When the Te 3d core level of AgInTe2 (I-42d) (reference: NiTe2, in space group 164) is calculated with r2SCAN, the core-electron binding energy (CEBE) measured from the VB top is 572.53 eV, the XPS binding energy shift is -0.09 eV, the ΔBE (initial-state contribution) is -0.88 eV and the core-hole screening contribution to the binding energy shift is 0.79 eV.
When CuP4Se4I (Cmce) is calculated with r²SCAN+rVV10, the average phonon frequency of the Cu atoms is 137 cm^-1, the average phonon frequency of the P atoms is 313 cm^-1, the average phonon frequency of the Se atoms is 137 cm^-1 and the average phonon frequency of the I atoms is 77 cm^-1.